Calculated properties

With r²SCAN+D4, we obtain for tetragonal LaMoSbO6 [P-42_1m] a net magnetic moment μ of 0.00 Bohr magnetons per atom.

Calculations on monoclinic NaCrOF2 [C2/c] with r²SCAN yield a net magnetic moment μ of 0.00 Bohr magnetons per atom.

With r²SCAN+rVV10, we obtain for tetragonal sodium hexabromorhenate(IV) [P4_2/mnm] a net magnetic moment μ of 0.00 Bohr magnetons per atom.

With HSE, we obtain for rhombohedral Ca4MgO5 [R-3m] a net magnetic moment μ of 0.00 Bohr magnetons per atom.

Calculations on cubic TlCuNiF6 [F-43m] with r²SCAN+U yield a net magnetic moment μ of 0.00 Bohr magnetons per atom.

With r²SCAN+rVV10, we obtain for NbNCl [Pmmn] a net magnetic moment μ of 0.00 Bohr magnetons per atom.

With GGA-PBE, we obtain for orthorhombic Er3Cu4Si4 [Immm] (remark: 4f moments left out) a net magnetic moment μ of 0.00 Bohr magnetons per atom.

With GGA-PBE, we obtain for MgPt2Cu [P4/mmm] a net magnetic moment μ of 0.00 Bohr magnetons per atom.

With GGA-PBE, we obtain for hexagonal Sc5Pb3C [P6_3/mcm] a net magnetic moment μ of 0.00 Bohr magnetons per atom.

Calculations on MgFeS2 [P4/mmm] with r²SCAN yield a net magnetic moment μ of 0.00 Bohr magnetons per atom.

With GGA-PBE, we obtain for monoclinic Na2Ir3B5 [C2] a net magnetic moment μ of 0.00 Bohr magnetons per atom.

Calculations on natisite-type Na2TiGeO5 with r²SCAN yield a net magnetic moment μ of 0.00 Bohr magnetons per atom.

Calculations on triclinic Sr3N2(CN2)2 [P-1] with r²SCANh yield a net magnetic moment μ of 0.00 Bohr magnetons per atom.

Calculations on Hg3Au2S4 [Ccce] with r²SCAN+rVV10 yield a net magnetic moment μ of 0.00 Bohr magnetons per atom.

Calculations on orthorhombic Ag2FeCl4 [Cmmm] with r²SCAN+rVV10 yield a net magnetic moment μ of 0.00 Bohr magnetons per atom.

With r²SCAN, we obtain for tetragonal LaCoNiB2 [I-4m2] a net magnetic moment μ of 0.00 Bohr magnetons per atom.